Simulation summary

- cubic TaRuCoCu (space group F4̄3m): PBEsol formation energy from the elements -0.06 eV/atom
- monoclinic WCu₅ (space group C2/m): PET-OMat-S (machine-learned potential) V/N 12.7 Å^3/atom
- LiPtIn2 (space group Fm-3m): MACE-MPA-0 (machine-learned potential) (remark: without LO-TO splitting) ω_max(Γ) 292 cm⁻¹
- tetragonal Co₈RhPt (space group P4/m): r2SCAN mass per unit volume 10.85 g/cm³, mean nearest-neighbour (NN) spacing 2.499 angstrom, cell length a 5.738 angstrom, lattice constant c 3.577 angstrom, average bond length from Pt to its 12 closest atoms 2.579 angstrom, average bond length from Rh to its 12 closest atoms 2.556 angstrom
- BiN2F5 (space group Immm), +3.6% shear strain between [010] and [100]: G0W0+BSE ground-state direct-exciton binding energy 3.544 eV, optical gap (lowest bright exciton) 4.178 eV, real part of the complex refractive index at 589 nm with excitonic effects 1.458
- Ca4Cu4As2BiSb (space group Imm2): HSEsol V/N 21.5 Å^3/atom
- tetragonal cesium tungstate (Cs₂WO₄) (space group I4̄2m): r2SCAN (remark: doubtful) hole conductivity effective mass (directional harmonic mean) 7.253 m₀
- trigonal AsSCl (space group P3m1), lattice parameters set to SbSCl values: PET-MAD-S 1.6+D3(BJ) (machine-learned potential) lowest zone-centre optic mode frequency (negative when imaginary) -70.84 cm⁻¹
- Mg4ZnO5 (space group R-3m): MACE-MPA-0 (machine-learned potential) bulk modulus B 153 GPa
- hexagonal Ni₃AuSn₂ (space group P6/mmm): SevenNet-l3i5 (machine-learned potential) lowest zone-centre optic mode frequency (negative when imaginary) 47.84 cm⁻¹
- InGa2AlSb3As (space group Amm2): HSE06 hole conductivity effective mass (directional harmonic mean) 0.101 m₀, formation energy referenced to the Amm2 phases of InGa₂AlSb₄ and InGa₂AlAs₄ 11.41 meV/atom
- Y6Pd2LiAg3 (space group I4mm): PBEsol longitudinal acoustic velocity (polycrystalline average) 4.109 km/s, aggregate shear-wave velocity VS 2.117 km/s, Debye temperature from elastic constants 250.6 K